Calculations on Na2AgTiF8 (space group Cmmm) with r2SCAN meta-GGA yield an electron effective mass along a of 18 m_e and an effective electron mass in the c direction of 24 m_e.

Calculations on NaMg2RhH8 (space group P-3m1) with r2SCAN meta-GGA yield an effective mass of electrons in the (001) plane of 0.47 m_e and an effective electron mass in the c direction of 0.88 m_e.

With r2SCAN+rVV10, we obtain for KYSeS (space group R3m) an effective mass of electrons in the (001) plane of 0.50 m_e and an effective electron mass in the c direction of 0.74 m_e.

With r2SCAN+rVV10, we obtain for Ta3TeIBr6 (space group P3m1) an effective mass of electrons in the (001) plane of 9.3 m_e and an effective electron mass in the c direction of 1.0 m_e.

With r2SCAN+rVV10, we obtain for K3AcNp2S6 (space group C2/m) an effective mass of electrons along the crystallographic b axis of 0.39 m_e, an electron effective mass me* at 4° from a of 0.44 m_e and an electron effective mass me* at 4° from the (001) normal of 0.74 m_e.

With r2SCAN meta-GGA, we obtain for Ba4PdRe2O12 (space group C2/m) an electron effective mass me* at 13° from c of 2.0 m_e, an effective mass of electrons along the crystallographic b axis of 2.5 m_e and an electron effective mass at 13° from the normal to the bc plane of 4.0 m_e.

Calculations on C10H18O4Pb (space group P-1) with r2SCAN+rVV10 yield an electron effective mass me* at 19° from a of 1.6 m_e and an electron effective mass at 19° from the normal to the ac plane of 3.2 m_e.

Calculations on AlSeBr7 (space group Pc) with r2SCAN+rVV10 yield an effective mass of electrons along the crystallographic b axis of 1.5 m_e and an electron effective mass along a of 1.8 m_e.

Calculations on Rb6PbCl8 (space group R-3) with r2SCAN+rVV10 yield an effective mass of electrons in the (001) plane of 2.3 m_e and an effective electron mass in the c direction of 3.8 m_e.

With r2SCAN+rVV10, we obtain for C11H13Cl2N3O8 (space group P2_1) an electron effective mass along a of 6.7 m_e and an effective mass of electrons along the crystallographic b axis of 28 m_e.

Calculations on NaCaBeCl5 (space group C2/c) with r2SCAN+rVV10 yield an electron effective mass me* at 11° from a of 0.46 m_e, an effective mass of electrons along the crystallographic b axis of 0.48 m_e and an electron effective mass me* at 11° from the (001) normal of 0.51 m_e.

With r2SCAN meta-GGA, we obtain for NaCuF4 (space group P2_1/c) an electron mass 14° off the [101] direction of 7.5 m_e, an effective mass of electrons along the crystallographic b axis of 13 m_e and an electron mass 8° off the [10−1] direction of 21 m_e.

Calculations on Rb3Mg2NpSe6 (space group C2/m) with r2SCAN+rVV10 yield an electron effective mass along a of 1.7 m_e and an effective mass of electrons along the crystallographic b axis of 6.0 m_e.

Calculations on Ca7SnN6 (space group Ibam) with r2SCAN meta-GGA yield an electron effective mass along a of 0.29 m_e, an effective mass of electrons along the crystallographic b axis of 0.34 m_e and an effective electron mass in the c direction of 0.35 m_e.

Calculations on Pb2RhF8 (space group P-1) with r2SCAN meta-GGA yield an effective electron mass along a direction 5° from [010] of 5.9 m_e and an electron effective mass me* at 18° from a of 21 m_e.

Calculations on VO2F (space group P212121) with r2SCAN meta-GGA yield an effective mass of electrons along the crystallographic b axis of 0.86 m_e.